DFT results

ordered AlAs0.5P0.5 [#115] | DFT (PBE) (remark: doubtful: it includes the strain energy of another functional's geometry) | mixing energy relative to AlAs and AlP in the F-43m structure: 7.641 meV per atom